Computed values

Cl6 Rb2 Se1 (Fm$\bar{3}$m, #225) | r2SCAN+SOC | formation enthalpy: -1.3 eV per atom
monoclinic NiP2 (C2/c), +3% biaxial strain in the (010) plane, other dimensions held | revTPSS | theoretical E$_g$ (direct): 0.410 eV; vs observed: unstrained NiP2 (monoclinic, C2/c): band gap 0.5 eV (polycrystal, thermal gap, extrapolated to 0 K, resistivity versus temperature)
HgNi (Pm-3m), on the lattice of AuNi | WC | theoretical energy gap: 0.0 eV
ordered ZrSSe$_{0.5}$Te$_{0.5}$ (P3m1, #156), (0001) biaxial strain, ε = +1% | rVV10 | volume per atom: 26 A^3/atom
IrPdIn (C2/m) | AM05 | density of states N(E) averaged over approximately E$_F$ ± 0.2 eV: 0.791 states/eV per atom
Al2CO (R-3m), at 6 GPa | PBEsol | softest optical mode frequency at q = 0 (negative if unstable): 147.9 cm⁻¹ | mean κ$_{lat}$ (T = 300 K): 21.18 W/m·K | phonon thermal conductivity κ$_{ph}$ in the plane normal to c at room temperature: 22.20 W/m·K | κ$_l$,avg (300 K, no isotope scattering): 21.20 W/m·K
Rb1 Rh1 S2 (R3m, #160) | PET-MAD-S 1.6+D3(BJ) (machine-learned potential) | elastic modulus C$_{44}$: 35.70 GPa | Hill-averaged Poisson ratio: 0.275 | v$_L$ (polycrystal): 4.916 km/s | polycrystalline transverse sound velocity: 2.741 km/s | Debye temperature from elastic wave velocities: 330.3 K
C1 Si1 Sn1 (P$\bar{3}$m1, #164), -3% axial strain in the [1$\bar{1}$00] direction | HSE06 | volume per atom: 17 A^3/atom
ordered Ga$_{0.5}$Al$_{0.5}$BN$_2$ (Pm, #6), (010) biaxial strain, ε = -3% | r2SCAN-L | energy relative to the unstrained structure: 32.45 meV/atom | mean in-plane stress σ$_∥$ (positive = tensile): -21.27 GPa
Nb3VS10 (Pm) | rVV10 | formation enthalpy: -0.8 eV per atom
Hf1 Pb1 Zr1 (P4/nmm, #129), in the unit cell of HfZrSn | MACE-MPA-0 (machine-learned potential) (remark: without LO-TO splitting) | highest phonon wavenumber at q = 0 (without LO–TO splitting): 172 cm⁻¹
Ge3As4 (P-43m) | HSE06 | theoretical energy gap: 0.7 eV